First-principles data

* BiSiSe3 (R-3, #148): r²SCAN+rVV10 net magnetization 0.0 μB/atom
* lanthanum orthotantalate (C2/c, #15): HSE06 net magnetization 0.0 μB/atom